First-principles data

Ge3Sn in R3m / PET-OMAD-S (machine-learned potential) / Hill shear modulus: 28.29 GPa / Hill Young's modulus EH: 72.34 GPa / elastic tensor component C11: 95.17 GPa / elastic tensor component C12: 34.54 GPa / elastic tensor component C13: 31.56 GPa / elastic tensor component C33: 104.2 GPa
tetragonal MgTaRu2 in P4/mmm / MACE-MPA-0 (machine-learned potential) / Hill shear modulus: 84.35 GPa / Hill Young's modulus EH: 218.3 GPa / elastic tensor component C11: 384.1 GPa / elastic tensor component C12: 138.7 GPa / elastic tensor component C13: 85.58 GPa / elastic tensor component C33: 253.0 GPa